(010) surface of YF3, top Y atom (originally bonded to 8 F) carrying 2 C2H5 (the surface has 2 F fewer), surface area of 1.66 nm² per cell by r2SCAN+rVV10 => net Bader charge on the Y atom 2.32 e, total Bader charge on the ligands -1.27 e, outward displacement of the Y atom 0.01 Å, shortest bond length between the Y atom and the surface 2.24 Å, number of surface atoms still bonded to the Y atom 6
2H-molybdenum disulfide, Y substitutional on Mo by r2SCAN+rVV10 => QTAIM charge of the Y atom with the defect in the 0 charge state 1.75 e, QTAIM charge of the Y atom with the defect in the -2 charge state 1.71 e, QTAIM charge of the Y atom with the defect in the -3 charge state 1.69 e
4H-silicon carbide (space group P63mc), Y substitutional on C, substitutional site 2a, coordination number 4 with Si ligands, mean bond length at the site 1.89 Å by r2SCAN => QTAIM charge of the Y atom with the defect in the +5 charge state 1.80 e, QTAIM charge of the Y atom with the defect in the +4 charge state 1.69 e, QTAIM charge of the Y atom with the defect in the +3 charge state 1.37 e, QTAIM charge of the Y atom with the defect in the +2 charge state 1.29 e, QTAIM charge of the Y atom with the defect in the +1 charge state 1.22 e, QTAIM charge of the Y atom with the defect in the -1 charge state 1.41 e
boron nitride (BN) (space group F-43m), Y substitutional on B by r2SCAN => QTAIM charge of the Y atom with the defect in the 0 charge state 1.87 e